Calculated properties

r2SCAN predicts that CaLaYZn (I4/mmm) has a calculated band gap of 0.00 eV.

HSE06 predicts that Ga3B2NP4 (No. 160) has a volume of 14.9 Å³ per atom.